We ran TASK on an O vacancy–N complex near the amorphous Al₂O₃/bixbyite In₂O₃(001) interface (7.3 Å into the bixbyite In2O3 from interface 1) (remark: one site in one model; a metastable level in HSE06; the same calculation in HSE06 missed its lab check) and found that its ε(+2/+1) above EV of bixbyite In₂O₃ is 0.89 eV and its ε(+1/0) above EV of bixbyite In₂O₃ is 0.48 eV.